First-principles data

| formula | space group | functional | volume [Å³/atom] |
|---|---|---|---|
| Pb3SnTe3S | Cm | PET-OMAD-S (machine-learned potential) | 30.8 |